Task: estimate the PBEsol result for a single Co adatom on Ta(110) with Au in a quarter of its top layer (remark: the same calculation in r2SCAN+rVV10 missed its lab check on metal adatoms; the added element's arrangement is assumed).
Answer: E_ads (vs. isolated atom, negative = bound) -5.174 eV

Q: What does RPBE give for a lone Zr ad-atom on Ir(100) (remark: the same calculation in r2SCAN+rVV10 missed its lab check on metal adatoms)?
A: The E_ads (vs. isolated atom, negative = bound) is -7.965 eV.